First-principles data

When iridium substituting for aluminum in magnesium aluminate spinel in Fd3̄m, no. 227 is calculated with HSE (remark: this charge state isn't settled), the distance between Ir and its nearest neighbor O in the +2 charge state is 1.93 Å, the off-center displacement of Ir (charge state +2) is 0.00 Å, the distance between Ir and its nearest neighbor O in the +1 charge state is 1.98 Å, the off-center displacement of Ir (charge state +1) is 0.00 Å, the distance between Ir and its nearest neighbor O in the 0 charge state is 2.04 Å and the off-center displacement of Ir (charge state 0) is 0.01 Å.